First-principles data

DFT-PBEsol gives Ti3Ru [Immm] a volume of 15.2 Å³/atom. DFT-PBEsol predicts that a neutral Pt monovacancy (V_{Pt}) (next to 7 Ag and 5 Pt) in Ag5Pt7 [P2/m] (24-atom host supercell) has a density of states within about 0.4 eV of the Fermi level of 0.842 states/eV per atom. r2SCAN+SOC predicts that C4NbTa2Ti [P4mm] has a formation energy of -0.84 eV/atom. DFT (r2SCAN) gives a substitutional Pb impurity at the Sb site (Pb_{Sb}) in Ag2SbSnTe4 [P2/m] (on 1 of 4 sublattice sites) a substitution energy of -0.62 eV.